Simulation summary

Formula, System, Functional, Remark, Result
isolated Li⁰–Bi⁰ atom pair, "lowest-energy electronic solution found, vs. two non-interacting atoms", scalar-relativistic LDA, not checked against measurements, interaction energy at a separation of 0.4 Å 810.0 eV; interaction energy at a separation of 0.45 Å 588.6 eV; interaction energy at a separation of 0.5 Å 438.9 eV; interaction energy at a separation of 0.6 Å 259.3 eV
isolated Br⁰–Os⁰ atom pair, "lowest-energy electronic solution found, vs. two non-interacting atoms", scalar-relativistic r²SCAN, not checked against measurements, interaction energy at a separation of 0.8 Å 550.9 eV; interaction energy at a separation of 0.9 Å 339.9 eV; interaction energy at a separation of 1 Å 212.4 eV
isolated N⁰–Pt⁰ atom pair, "lowest-energy electronic solution found, vs. two non-interacting atoms", scalar-relativistic r²SCAN, not checked against measurements, interaction energy at a separation of 0.5 Å 831.7 eV; interaction energy at a separation of 0.6 Å 456.7 eV; interaction energy at a separation of 0.7 Å 252.5 eV
isolated Cl⁰–Sc⁰ atom pair, "lowest-energy electronic solution found, vs. two non-interacting atoms", scalar-relativistic Hartree-Fock, not checked against measurements, interaction energy at a separation of 0.45 Å 1081.3 eV; interaction energy at a separation of 0.5 Å 815.4 eV; interaction energy at a separation of 0.6 Å 494.3 eV; interaction energy at a separation of 0.7 Å 320.5 eV; interaction energy at a separation of 0.8 Å 203.6 eV; interaction energy at a separation of 0.9 Å 128.9 eV
isolated He⁰–V⁰ atom pair, "lowest-energy electronic solution found, vs. two non-interacting atoms", scalar-relativistic Hartree-Fock, not checked against measurements, interaction energy at a separation of 1.2 Å 6.106 eV; interaction energy at a separation of 1.3 Å 4.094 eV; interaction energy at a separation of 1.4 Å 2.761 eV; interaction energy at a separation of 1.5 Å 1.931 eV; interaction energy at a separation of 1.6 Å 1.423 eV; interaction energy at a separation of 1.8 Å 0.926 eV
an isolated pair of neutral O and Ga atoms, "lowest electronic state found, relative to the separate atoms", scalar-relativistic PBE0, not checked against measurements, interaction energy at a separation of 1.5 Å -3.341 eV
isolated N⁰–Si⁰ atom pair, "lowest-energy electronic solution found, vs. two non-interacting atoms", scalar-relativistic r²SCAN, not checked against measurements, interaction energy at a separation of 0.4 Å 506.2 eV; interaction energy at a separation of 0.45 Å 365.8 eV; interaction energy at a separation of 0.5 Å 270.5 eV; interaction energy at a separation of 0.6 Å 158.2 eV; interaction energy at a separation of 0.7 Å 99.42 eV; interaction energy at a separation of 0.8 Å 64.47 eV
an isolated pair of neutral Co and Cd atoms, "lowest electronic state found, relative to the separate atoms", scalar-relativistic ωB97M-V, not checked against measurements, interaction energy at a separation of 2.2 Å 0.636 eV; interaction energy at a separation of 2.4 Å 0.152 eV
isolated Rb⁰–Ba⁰ atom pair, "lowest-energy electronic solution found, vs. two non-interacting atoms", scalar-relativistic CCSD(T), "not checked against measurements; less sure, as one determinant describes the pair poorly", interaction energy at a separation of 0.5 Å 2922.8 eV
an isolated pair of neutral K and Au atoms, "lowest electronic state found, relative to the separate atoms", scalar-relativistic PBE0, not checked against measurements, interaction energy at a separation of 2.2 Å -0.960 eV; interaction energy at a separation of 2.4 Å -1.859 eV
isolated Cl⁰–Cd⁰ atom pair, "lowest-energy electronic solution found, vs. two non-interacting atoms", scalar-relativistic Hartree-Fock, not checked against measurements, interaction energy at a separation of 0.7 Å 525.6 eV; interaction energy at a separation of 0.8 Å 313.1 eV; interaction energy at a separation of 0.9 Å 192.0 eV; interaction energy at a separation of 1 Å 122.4 eV; interaction energy at a separation of 1.1 Å 80.64 eV; interaction energy at a separation of 1.2 Å 54.02 eV
an isolated pair of neutral V and Mn atoms, "lowest electronic state found, relative to the separate atoms", scalar-relativistic MP2, "not checked against measurements; less sure, as one determinant describes the pair poorly; far from CCSD(T), as second order isn't enough", interaction energy at a separation of 1.2 Å 2.314 eV; interaction energy at a separation of 1.3 Å -6.599 eV; interaction energy at a separation of 1.4 Å -8.631 eV; interaction energy at a separation of 1.5 Å 1.889 eV; interaction energy at a separation of 1.6 Å 1.508 eV
isolated B⁰–Ir⁰ atom pair, "lowest-energy electronic solution found, vs. two non-interacting atoms", scalar-relativistic r²SCAN, not checked against measurements, interaction energy at a separation of 0.2 Å 6119.8 eV; interaction energy at a separation of 0.25 Å 3744.1 eV; interaction energy at a separation of 0.3 Å 2451.1 eV; interaction energy at a separation of 0.35 Å 1661.4 eV; interaction energy at a separation of 0.4 Å 1153.5 eV; interaction energy at a separation of 0.45 Å 820.9 eV
isolated Be⁰–La⁰ atom pair, "lowest-energy electronic solution found, vs. two non-interacting atoms", scalar-relativistic PBE0, not checked against measurements, interaction energy at a separation of 0.4 Å 902.1 eV; interaction energy at a separation of 0.45 Å 671.1 eV; interaction energy at a separation of 0.5 Å 506.5 eV; interaction energy at a separation of 0.6 Å 296.2 eV; interaction energy at a separation of 0.7 Å 181.1 eV; interaction energy at a separation of 0.8 Å 116.6 eV
isolated Li⁰–Se⁰ atom pair, "lowest-energy electronic solution found, vs. two non-interacting atoms", scalar-relativistic Hartree-Fock, not checked against measurements, interaction energy at a separation of 0.8 Å 54.53 eV; interaction energy at a separation of 0.9 Å 36.15 eV; interaction energy at a separation of 1 Å 24.90 eV; interaction energy at a separation of 1.1 Å 17.30 eV; interaction energy at a separation of 1.2 Å 11.84 eV; interaction energy at a separation of 1.3 Å 7.860 eV
isolated Ni⁰–Os⁰ atom pair, "lowest-energy electronic solution found, vs. two non-interacting atoms", scalar-relativistic ωB97M-V, not checked against measurements, interaction energy at a separation of 0.8 Å 411.2 eV; interaction energy at a separation of 0.9 Å 238.8 eV
isolated V⁰–Bi⁰ atom pair, "lowest-energy electronic solution found, vs. two non-interacting atoms", scalar-relativistic Hartree-Fock, not checked against measurements, interaction energy at a separation of 0.3 Å 10623.7 eV; interaction energy at a separation of 0.35 Å 7080.8 eV; interaction energy at a separation of 0.4 Å 4844.1 eV; interaction energy at a separation of 0.45 Å 3435.1 eV; interaction energy at a separation of 0.5 Å 2508.1 eV; interaction energy at a separation of 0.6 Å 1391.0 eV
isolated V⁰–Pb⁰ atom pair, "lowest-energy electronic solution found, vs. two non-interacting atoms", scalar-relativistic PBE0, not checked against measurements, interaction energy at a separation of 0.7 Å 775.8 eV; interaction energy at a separation of 0.8 Å 464.1 eV; interaction energy at a separation of 0.9 Å 291.3 eV
isolated Br⁰–Ir⁰ atom pair, "lowest-energy electronic solution found, vs. two non-interacting atoms", scalar-relativistic ωB97M-V, not checked against measurements, interaction energy at a separation of 0.35 Å 9192.5 eV; interaction energy at a separation of 0.4 Å 6312.7 eV; interaction energy at a separation of 0.45 Å 4454.2 eV; interaction energy at a separation of 0.5 Å 3175.0 eV; interaction energy at a separation of 0.6 Å 1663.7 eV; interaction energy at a separation of 0.7 Å 940.2 eV
isolated F⁰–Sn⁰ atom pair, "lowest-energy electronic solution found, vs. two non-interacting atoms", scalar-relativistic r²SCAN, not checked against measurements, interaction energy at a separation of 0.5 Å 901.3 eV; interaction energy at a separation of 0.6 Å 504.8 eV; interaction energy at a separation of 0.7 Å 298.1 eV; interaction energy at a separation of 0.8 Å 184.3 eV; interaction energy at a separation of 0.9 Å 117.0 eV; interaction energy at a separation of 1 Å 73.33 eV
isolated He⁰–Cu⁰ atom pair, "lowest-energy electronic solution found, vs. two non-interacting atoms", scalar-relativistic LDA, not checked against measurements, interaction energy at a separation of 0.25 Å 773.9 eV; interaction energy at a separation of 0.3 Å 497.7 eV; interaction energy at a separation of 0.35 Å 333.2 eV; interaction energy at a separation of 0.4 Å 231.3 eV; interaction energy at a separation of 0.45 Å 165.8 eV; interaction energy at a separation of 0.5 Å 122.0 eV
isolated Zr⁰–Pd⁰ atom pair, "lowest-energy electronic solution found, vs. two non-interacting atoms", scalar-relativistic CCSD(T), "not checked against measurements; less sure, as one determinant describes the pair poorly", interaction energy at a separation of 2.2 Å -2.875 eV
isolated Hf⁰–Pb⁰ atom pair, "lowest-energy electronic solution found, vs. two non-interacting atoms", scalar-relativistic MP2, "not checked against measurements; lacks spin-orbit coupling, which matters here", interaction energy at a separation of 2 Å 2.502 eV; interaction energy at a separation of 2.2 Å -0.963 eV; interaction energy at a separation of 2.4 Å -2.357 eV
isolated Be⁰–C⁰ atom pair, "lowest-energy electronic solution found, vs. two non-interacting atoms", scalar-relativistic PBE0, not checked against measurements, interaction energy at a separation of 1.2 Å 1.049 eV; interaction energy at a separation of 1.3 Å -0.675 eV; interaction energy at a separation of 1.4 Å -1.726 eV